DFT results

Compound	Space group	System	Theory	Result
Ti2HfC	Cmmm	(100) facet, film thickness 4.6 Å	r2SCAN	electronic DOS in a window of about ±0.2 eV centered on the Fermi energy 1.236 states/eV per atom
Mn2Fe3Pd	C2/m	-	MACE-MPA-0 (machine-learned potential)	isotropic shear modulus μ (Hill approximation) 75.54 GPa; Young's modulus E in the Hill approximation 182.9 GPa; VRH Poisson's ratio 0.210; longitudinal sound speed in the polycrystalline material 4.895 km s⁻¹; aggregate shear-wave velocity V_S 2.964 km s⁻¹; elastic-constant Debye temperature T_D 421.9 K